Sn2PbCd2S5 (C2/m, #12) | PET-MAD-S 1.6+D3(BJ) (machine-learned potential) (remark: doubtful: the cell and its end members may not have kept one structure) | ΔE_mix vs. C2/m Pb3Cd2S5 and C2/m Sn3Cd2S5 0.580 meV/atom